DFT results

| Formula | Space group | System | Theory | Remark | Result | experimental value |
|---|---|---|---|---|---|---|
| CaSeO<sub>4</sub>(010) slab | Cmce, #64 | O-terminated, with CaSeO<sub>2</sub> beneath | DFT (r2SCAN) | - | height of occupied surface states above the valence-band maximum (VBM) 0.21 eV; isotropic surface stress f (tensile positive) 0.4 N/m | - |
| Co<sub>2</sub>Ta<sub>9</sub>S<sub>6</sub> | P-62m, #189 | - | DFT (r2SCAN) | - | N(E<sub>F</sub>) with SOC 0.41 per eV per atom; SOC-corrected cohesive energy 6.38 eV per atom | - |
| Sc<sub>2</sub>HfAl | P4/mmm, #123 | - | DFT (r2SCAN) | - | Sc local moment 0.33 μB; Hf local moment 0.49 μB; Al local moment -0.04 μB | - |
| YMoO4 | C2/c | (010) surface, ending in 2 O over Y | r2SCAN+U | - | height of occupied surface states above the valence-band maximum (VBM) 0.41 eV; isotropic surface stress f (tensile positive) 0.7 N/m | - |
| Rb2Cu(H2P2O7)2·2H2O | P-1 | (001) surface, ending in O over H, from the bulk band edges | hybrid DFT (HSE06) | - | electron affinity (EA) 3.4 eV | - |
| SnGeO4 | Cmmm | Sb on Sn's site | hybrid DFT (HSE06) | - | ε(0/+) − E<sub>v</sub> 2.95 eV; donor ionization energy (0/+) 0.02 eV | - |
| Ca3AlN3 | P21/c | (001) surface, ending in Ca over N | DFT (r2SCAN) | - | outward displacement of the outermost Ca atoms relative to the slab centre 0.09 Å | - |
| LiScS<sub>2</sub>(0001) slab | R-3m, #166 | terminated by a half layer of Li, with S beneath, from the bulk band edges | DFT (r2SCAN) | - | electron affinity (EA) 2.5 eV | - |
| CsNO2 | P3121 | Na on Cs's site, in equilibrium with the phases into which the crystal would decompose | r2SCAN with HSE06 band edges | - | defect formation energy ΔH<sub>D</sub>,q (q = +1, E<sub>F</sub> = E<sub>V</sub>) -0.51 eV; defect formation energy ΔH<sub>D</sub>,q (q = 0, E<sub>F</sub> = E<sub>V</sub>) 1.05 eV; defect formation energy ΔH<sub>D</sub>,q (q = -1, E<sub>F</sub> = E<sub>V</sub>) 5.36 eV; defect formation energy ΔH<sub>D</sub>,q (q = -2, E<sub>F</sub> = E<sub>V</sub>) 10.06 eV | - |
| CaF<sub>2</sub> | Fm-3m, #225 | (La<sub>Ca</sub>–V<sub>Ca</sub>) defect complex | hybrid DFT (HSE06) | at or just beyond a band edge in HSE06 | ε(2-/-) − E<sub>v</sub> 9.50 eV; E<sub>c</sub> − ε(2-/-) -0.04 eV | - |
| LiCa<sub>2</sub>C<sub>3</sub>H(100) slab | P4/mbm, #127 | Ca-terminated, with C beneath, from the bulk band edges | hybrid DFT (HSE06) | - | electron affinity (EA) 0.0 eV | - |
| Ga<sub>4</sub>TiO<sub>8</sub>(001) slab | C2/m, #12 | O-terminated, with Ga beneath, from the bulk band edges | DFT (r2SCAN) | - | E<sub>vac</sub> − E<sub>VBM</sub> 8.5 eV | - |
| C<sub>9</sub>H<sub>6</sub>CrO<sub>3</sub> | P2<sub>1</sub>/m, #11 | V<sub>O</sub> center, site 4f at 0.43 0.06 0.28, in equilibrium with the phases into which the crystal would decompose | r2SCAN+rVV10 with HSE06 band edges | - | defect formation energy ΔH<sub>D</sub>,q (q = +1, E<sub>F</sub> = E<sub>V</sub>) 3.38 eV; defect formation energy ΔH<sub>D</sub>,q (q = 0, E<sub>F</sub> = E<sub>V</sub>) 3.12 eV; defect formation energy ΔH<sub>D</sub>,q (q = -1, E<sub>F</sub> = E<sub>V</sub>) 6.84 eV | - |
| HgCd<sub>2</sub>Se<sub>2</sub>S | Cmc2<sub>1</sub>, #36 | La<sub>Hg</sub> center, in the growth that favours it most | r2SCAN+rVV10 with HSE06 band edges | - | defect formation energy ΔH<sub>D</sub>,q (q = +1, E<sub>F</sub> = E<sub>V</sub>) 0.28 eV; defect formation energy ΔH<sub>D</sub>,q (q = 0, E<sub>F</sub> = E<sub>V</sub>) 1.47 eV | - |
| hexagonal La<sub>2</sub>O<sub>3</sub> | - | La diffusion via vacancies, q = -3 | DFT (r2SCAN) | not checked against measurements | single-hop diffusion barrier at the second-shortest hop distance of 3.85 Å 1.61 eV | - |
| diamond cubic Si | Fd-3m | (110) surface, ending in Si over Si, from the bulk band edges | hybrid DFT (HSE06) | - | E<sub>vac</sub> − E<sub>VBM</sub> 5.5 eV | ionisation energy = 5.3 eV (single crystal, (110) face, clean reconstructed surface) |